We ran r2SCAN on an O atom (bonded to 1 In and 2 Ga; 3.19 Å from the defect) at an O vacancy (charge 0; the missing O was bonded to 3 Ga; nearest metals Ga at 1.5 Å, Ga at 1.7 Å, Ga at 1.9 Å, Ga at 3.6 Å and Ga at 3.6 Å) in amorphous In-Ga-O with In:Ga = 1:5 (remark: such values missed their lab check; a learned potential made the glass) and found that its ¹⁷O NMR quadrupolar coupling parameter C_Q is 5.27 MHz and its electric field gradient asymmetry parameter is 0.63.
When the reaction Ta((CH3)3CN)(HN(CH3)2)(N(CH3)2)N* → Ta((CH3)3CN)(N(CH3)2)N* + HN(CH3)2* on N-terminated ε-TaN(10-11) is calculated with optB88-vdW//rev-vdW-DF2 (remark: the same calculation in rev-vdW-DF2 missed its lab check), the activation energy (Ea) relative to the adsorbed reactant state is 0.83 eV.